1. AlBP2 in P3m1: GGA-PBE hole effective mass mh* harmonically averaged over directions 0.410 m₀
2. NaCl-type barium sulphide, +1% biaxial strain in the (001) plane: r2SCAN meta-GGA hole effective mass mh* harmonically averaged over directions 0.634 m₀, E(ε) − E(0) 1.996 meV atom⁻¹, mean biaxial stress (tension positive) 1.041 GPa